DFT results

Q: What does PBEsol on HSE06 geometries give for interstitial H (charge -1; at the interface; nearest its centre are H at 0.0 Å, Si at 1.5 Å and O at 2.3 Å) in a stack of SiO2 on Si(001) (model 2) (remark: atoms' shifts narrowly missed their lab check; one small model of the interface)?
A: The initial-state O 1s binding-energy shift caused by the defect (one atom 2.9 Å from the defect's centre) is -0.27 eV, the initial-state O 1s binding-energy shift caused by the defect (one atom 3.0 Å from the defect's centre) is -0.31 eV, the initial-state Si 2p binding-energy shift caused by the defect (one atom 3.0 Å from the defect's centre) is -0.39 eV, the initial-state Si 2p binding-energy shift caused by the defect (one atom 3.2 Å from the defect's centre) is -0.39 eV, the initial-state Si 2p binding-energy shift caused by the defect (one atom 3.4 Å from the defect's centre) is -0.24 eV and the initial-state O 1s binding-energy shift caused by the defect (one atom 3.4 Å from the defect's centre) is -0.39 eV.

Task: estimate the PBEsol on HSE06 geometries result for an O vacancy (charge 0; 4.0 Å into the amorphous SiO2 from the interface; nearest its centre are Si at 1.3 Å, Si at 1.4 Å and O at 2.1 Å) in a stack of SiO2-on-Si3N4 structure (remark: atoms' shifts narrowly missed their lab check; one small model of the interface).
Answer: initial-state O 1s binding-energy shift caused by the defect (one atom 2.6 Å from the defect's centre) -0.08 eV, initial-state O 1s binding-energy shift caused by the defect (one atom 2.7 Å from the defect's centre) -0.10 eV, initial-state Si 2p binding-energy shift caused by the defect (one atom 3.3 Å from the defect's centre) -0.02 eV, initial-state O 1s binding-energy shift caused by the defect (one atom 3.3 Å from the defect's centre) -0.05 eV, initial-state Si 2p binding-energy shift caused by the defect (one atom 3.7 Å from the defect's centre) 0.06 eV and initial-state Si 2p binding-energy shift caused by the defect (one atom 3.9 Å from the defect's centre, the lower in value of 2 sorts there) -0.01 eV

Q: What does PBEsol on r2SCAN geometries give for Cl on O's site (1.6 Å into the orthorhombic Hf0.5Zr0.5O2 from the electrode's outer plane that the polarization points away from; nearest its centre are Cl at 0.0 Å, Ti at 2.4 Å and Ti at 2.5 Å) in a stack of orthorhombic Hf0.5Zr0.5O2 between TiN(111) electrodes with 5.6 more O per nm² (remark: atoms' shifts narrowly missed their lab check; one small model of the interface; the oxide has a head-to-head domain wall)?
A: The initial-state O 1s binding-energy shift caused by the defect (one atom 3.3 Å from the defect's centre) is 0.24 eV.

Q: What does PBEsol on HSE06 geometries give for Sn on Zn's site with added H (charge +3; 3.3 Å into the amorphous InGaZn4O7 from the interface; nearest its centre are O at 1.8 Å, Zn at 2.0 Å and O at 2.0 Å) in a stack of a-Al2O3-coated a-InGaZn4O7 (remark: atoms' shifts narrowly missed their lab check; one small model of the interface)?
A: The initial-state O 1s binding-energy shift caused by the defect (one atom 2.8 Å from the defect's centre) is 1.47 eV, the initial-state O 1s binding-energy shift caused by the defect (one atom 2.9 Å from the defect's centre) is 1.52 eV, the initial-state O 1s binding-energy shift caused by the defect (one atom 3.2 Å from the defect's centre) is 0.85 eV, the initial-state O 1s binding-energy shift caused by the defect (one atom 3.4 Å from the defect's centre) is 1.25 eV, the initial-state Zn 2p binding-energy shift caused by the defect (one atom 3.8 Å from the defect's centre) is 1.06 eV and the initial-state Ga 2p binding-energy shift caused by the defect (one atom 3.9 Å from the defect's centre) is 0.54 eV.

Task: estimate the PBEsol on HSE06 geometries result for Ti on Hf's site (charge -3; spin moment 1 μB; at the interface; nearest its centre are Ti at 0.0 Å, O at 2.0 Å and O at 2.0 Å) in a stack of a-HfO2-coated a-SiO2 (remark: atoms' shifts narrowly missed their lab check; one small model of the interface; includes a wider rearrangement of the stack; atoms move off their sites).
Answer: initial-state O 1s binding-energy shift caused by the defect (one atom 2.0 Å from the defect's centre, the lower in value of 2 sorts there) -0.50 eV, initial-state O 1s binding-energy shift caused by the defect (one atom 2.0 Å from the defect's centre, the higher in value of 2 sorts there) -0.22 eV, initial-state O 1s binding-energy shift caused by the defect (one atom 2.1 Å from the defect's centre) -0.21 eV, initial-state O 1s binding-energy shift caused by the defect (one atom 2.2 Å from the defect's centre) -0.51 eV, initial-state O 1s binding-energy shift caused by the defect (one atom 2.3 Å from the defect's centre) -0.81 eV and initial-state Si 2p binding-energy shift caused by the defect (one atom 2.7 Å from the defect's centre) -1.20 eV

Task: estimate the PBEsol on HSE06 geometries result for an O vacancy (charge 0; 5.2 Å into the amorphous Al2O3 from the interface; nearest its centre are Al at 1.5 Å, Al at 1.8 Å and Al at 2.2 Å) in a stack of a-ZrO2-coated a-Al2O3 (remark: atoms' shifts narrowly missed their lab check; one small model of the interface).
Answer: initial-state O 1s binding-energy shift caused by the defect (one atom 2.6 Å from the defect's centre) 0.77 eV, initial-state O 1s binding-energy shift caused by the defect (mean over 2 atoms 2.7 Å from the defect's centre) -0.15 eV, initial-state O 1s binding-energy shift caused by the defect (one atom 3.0 Å from the defect's centre) -0.35 eV, initial-state O 1s binding-energy shift caused by the defect (one atom 3.1 Å from the defect's centre) -0.10 eV, initial-state Al 2p binding-energy shift caused by the defect (one atom 3.2 Å from the defect's centre) 0.29 eV and initial-state O 1s binding-energy shift caused by the defect (one atom 3.4 Å from the defect's centre, the lower in value of 2 sorts there) -0.01 eV

Task: estimate the PBEsol on r2SCAN geometries result for an O vacancy (4.4 Å into the monoclinic HfO2(010) from the electrode's outer plane; nearest its centre are O at 2.0 Å, O at 2.1 Å and Hf at 2.2 Å) in a stack of monoclinic HfO2(010) between TiN(001) electrodes with 7.5 more O per nm² (remark: atoms' shifts narrowly missed their lab check; one small model of the interface).
Answer: initial-state O 1s binding-energy shift caused by the defect (one atom 3.3 Å from the defect's centre, the lower in value of 2 sorts there) 0.12 eV, initial-state O 1s binding-energy shift caused by the defect (one atom 3.3 Å from the defect's centre, the higher in value of 2 sorts there) 0.26 eV, initial-state O 1s binding-energy shift caused by the defect (one atom 3.4 Å from the defect's centre) 0.19 eV and initial-state Hf 4f binding-energy shift caused by the defect (one atom 3.6 Å from the defect's centre) 0.33 eV

Task: estimate the PBEsol on HSE06 geometries result for interstitial C (charge +2; 0.7 Å into the amorphous SiO2 from the interface; nearest its centre are C at 0.0 Å, O at 1.1 Å and C at 1.4 Å) in a stack of SiO2/4H-SiC(11-20) (remark: atoms' shifts narrowly missed their lab check; one small model of the interface; atoms move off their sites).
Answer: initial-state O 1s binding-energy shift caused by the defect (one atom 2.9 Å from the defect's centre) 1.67 eV, initial-state Si 2p binding-energy shift caused by the defect (one atom 3.0 Å from the defect's centre) 1.49 eV, initial-state Si 2p binding-energy shift caused by the defect (one atom 3.3 Å from the defect's centre) 1.73 eV, initial-state C 1s binding-energy shift caused by the defect (one atom 3.5 Å from the defect's centre) 1.27 eV, initial-state O 1s binding-energy shift caused by the defect (one atom 3.5 Å from the defect's centre) 1.28 eV and initial-state Si 2p binding-energy shift caused by the defect (one atom 3.6 Å from the defect's centre) 0.83 eV

Task: estimate the PBEsol on HSE06 geometries result for a Si dangling bond (backed by three Si) (charge 0; spin moment 1 μB; 0.7 Å into the Si from the interface; nearest its centre are Si at 0.0 Å, Si at 2.3 Å and Si at 2.3 Å) in a stack of HfSiO4/Si(001) interface (remark: atoms' shifts narrowly missed their lab check; one small model of the interface).
Answer: initial-state O 1s binding-energy shift caused by the defect (one atom 3.9 Å from the defect's centre) -0.01 eV, initial-state Si 2p binding-energy shift caused by the defect (one atom 3.9 Å from the defect's centre) 0.00 eV, initial-state Si 2p binding-energy shift caused by the defect (mean over 4 atoms 4.0 Å from the defect's centre) 0.01 eV, initial-state O 1s binding-energy shift caused by the defect (one atom 4.1 Å from the defect's centre) 0.01 eV and initial-state O 1s binding-energy shift caused by the defect (one atom 4.2 Å from the defect's centre) -0.01 eV

Q: What does PBEsol on HSE06 geometries give for a Ge dangling bond (backed by two Si and one Ge) (charge +1; 1.7 Å into the Si0.5Ge0.5 from the interface; nearest its centre are Ge at 0.0 Å, Si at 2.4 Å and Ge at 2.4 Å) in a stack of SiO2/Si0.5Ge0.5(001) stack (unstrained substrate) (remark: atoms' shifts narrowly missed their lab check; one small model of the interface; the alloy is an ordered stand-in)?
A: The initial-state O 1s binding-energy shift caused by the defect (one atom 3.2 Å from the defect's centre) is 0.38 eV, the initial-state Si 2p binding-energy shift caused by the defect (one atom 3.2 Å from the defect's centre) is 0.50 eV, the initial-state Si 2p binding-energy shift caused by the defect (mean over 2 atoms 3.7 Å from the defect's centre) is 0.32 eV, the initial-state O 1s binding-energy shift caused by the defect (one atom 3.7 Å from the defect's centre) is 0.22 eV, the initial-state Ge 2p binding-energy shift caused by the defect (one atom 3.8 Å from the defect's centre) is 0.33 eV and the initial-state Si 2p binding-energy shift caused by the defect (one atom 3.8 Å from the defect's centre) is 0.36 eV.

Task: estimate the PBEsol on HSE06 geometries result for an O vacancy with added 2 H (charge +4; 0.3 Å into the amorphous In3GaZn2O8 from the interface; nearest its centre are O at 2.0 Å, In at 2.2 Å and O at 2.3 Å) in a stack of a-Al2O3-coated a-In3GaZn2O8 (remark: atoms' shifts narrowly missed their lab check; one small model of the interface; includes a wider rearrangement of the stack; the passivant doesn't stay bonded at the defect; a lower structure may be missing).
Answer: initial-state O 1s binding-energy shift caused by the defect (one atom 2.8 Å from the defect's centre) 0.90 eV, initial-state Al 2p binding-energy shift caused by the defect (one atom 2.9 Å from the defect's centre) 1.30 eV, initial-state O 1s binding-energy shift caused by the defect (one atom 3.0 Å from the defect's centre) 0.36 eV, initial-state O 1s binding-energy shift caused by the defect (one atom 3.2 Å from the defect's centre) 0.81 eV, initial-state Al 2p binding-energy shift caused by the defect (one atom 3.2 Å from the defect's centre) 1.34 eV and initial-state Zn 2p binding-energy shift caused by the defect (one atom 4.0 Å from the defect's centre) 0.33 eV